At the RPBE on rescaled r²SCAN geometries level, a free-standing 0.84 nm diameter [2-1-10] nanowire of niobium silicide (NbSi2) [P6222] (18 atoms per unit cell, composition Nb6Si12, T = 300 K, transport along the wire axis) (remark: not checked against measurements; partly reconstructed from the ideal cut) shows a Sharvin conductance at a Fermi-level offset of -0.2 eV of 3.68 G₀, a Sharvin conductance at a Fermi-level offset of -0.1 eV of 4.53 G₀, a Sharvin conductance at a Fermi-level offset of +0.1 eV of 2.30 G₀ and a Sharvin conductance at a Fermi-level offset of +0.2 eV of 3.42 G₀.

According to r²SCAN, a free-standing 0.95 nm diameter [2-1-10] nanowire of molybdenum phosphide (MoP) [P-6m2] (16 atoms per unit cell, composition Mo8P8, T = 300 K, transport along the wire axis) (remark: not checked against measurements; magnetic here, unlike the bulk, perhaps spuriously) has a Sharvin conductance at a Fermi-level offset of -0.2 eV of 5.80 G₀, a Sharvin conductance at a Fermi-level offset of -0.1 eV of 5.18 G₀, a Sharvin conductance at a Fermi-level offset of +0.1 eV of 4.47 G₀ and a Sharvin conductance at a Fermi-level offset of +0.2 eV of 5.24 G₀.

At the RPBE on rescaled r²SCAN geometries level, a free-standing 0.98 nm diameter [110] nanowire of Ru-Al compound RuAl [Pm-3m] (24 atoms per unit cell, composition Al12Ru12, T = 300 K, transport along the wire axis) (remark: not checked against measurements) shows a Sharvin conductance at a Fermi-level offset of -0.2 eV of 7.68 G₀, a Sharvin conductance at a Fermi-level offset of -0.1 eV of 7.76 G₀, a Sharvin conductance at a Fermi-level offset of +0.1 eV of 7.50 G₀ and a Sharvin conductance at a Fermi-level offset of +0.2 eV of 8.69 G₀.

According to RPBE on rescaled r²SCAN geometries, a free-standing 0.98 nm diameter [110] nanowire of titanium nitride (TiN) [Fm-3m] (24 atoms per unit cell, composition Ti12N12, T = 300 K, transport along the wire axis) (remark: not checked against measurements; a lower magnetic state may have been missed; very sensitive to the Fermi level) has a ballistic conductance Gb of 3.61 G₀, an area-specific ballistic conductance G_bal/A of 0.361 ×10¹⁵ S/m², a ballistic G/A as a fraction of the bulk value of 0.293, a bulk-normalized conductivity (CRTA, same τ as bulk) of 0.125 and a fraction of the ballistic conductance carried by the more conductive spin channel of 50 %.